DFT results

With LDA, we obtain for a (010)-oriented Nb2AsP surface in No. 44 (d_slab = 8.4 Å) a vacuum work function of 4.8 eV.
Calculations on the (11-20) surface of CoPd in P-6m2 (6.6 Å film) with PBEsol yield a vacuum work function of 4.7 eV.
Calculations on a sheet of FeNiCl4 in C2/m (2 layers) with rev-vdW-DF2 yield a vacuum work function of 5.9 eV.
Calculations on a (0001)-oriented FeCo2 surface in No. 164 (d_slab = 6.1 Å) with PBEsol yield a vacuum work function of 5.0 eV.
Calculations on a (001)-oriented surface of lautite (CuAsS) (d_slab = 10.7 Å) with PBEsol yield a vacuum work function of 4.9 eV.
Calculations on a (110)-oriented PdFe3 surface in No. 225 (d_slab = 6.2 Å) with PBEsol yield a vacuum work function of 4.8 eV.
With WC, we obtain for the (001) surface of MnP-type CrP in Pnma (11.8 Å film) (remark: doubtful) a vacuum work function of 4.9 eV.
With LDA, we obtain for a (010)-oriented CSi2 surface in No. 12 (d_slab = 9.7 Å) a vacuum work function of 4.8 eV.